{"formula": "amorphous InGaO_x (In/Ga = 2/1)", "case": "In atom (bonded to 5 O; to 6 O without the defect; 2.14 Å from the defect) at an O vacancy (charge +2; the missing O was bonded to 3 In and 1 Ga; nearest metals Ga at 1.8 Å, In at 2.1 Å, In at 2.1 Å, In at 2.6 Å and Ga at 3.8 Å)", "xc": "HSE06 on r²SCAN geometries", "remark": "such values missed their lab check, which had only other elements; a learned potential made the glass; includes a lasting rearrangement of the glass", "¹¹⁵In nuclear quadrupole coupling constant (C_Q) [MHz]": -186}
{"formula": "amorphous multicomponent oxide with In, Ga and Zn cations in a mole ratio of 3:2:1", "case": "In atom (bonded to 6 O; 2.31 Å from the defect) at an O vacancy (charge +2; the missing O was bonded to 3 In and 1 Zn; nearest metals In at 2.3 Å, In at 2.3 Å, Zn at 2.5 Å, In at 2.5 Å and Ga at 3.4 Å)", "xc": "HSE06 on r²SCAN geometries", "remark": "such values missed their lab check, which had only other elements; a learned potential made the glass; includes a lasting rearrangement of the glass", "¹¹⁵In nuclear quadrupole coupling constant (C_Q) [MHz]": -236}
{"formula": "amorphous In-Zn oxide (In:Zn = 2:1)", "case": "In atom (bonded to 5 O; 2.57 Å from the defect) at an O vacancy holding one H (charge +1; as H on metal; the missing O was bonded to 2 In and 1 Zn; nearest metals Zn at 1.8 Å, In at 2.1 Å, In at 2.6 Å, In at 3.7 Å and Zn at 3.8 Å)", "xc": "HSE06 on r²SCAN geometries", "remark": "such values missed their lab check, which had only other elements; a learned potential made the glass; includes a lasting rearrangement of the glass", "¹¹⁵In nuclear quadrupole coupling constant (C_Q) [MHz]": 295}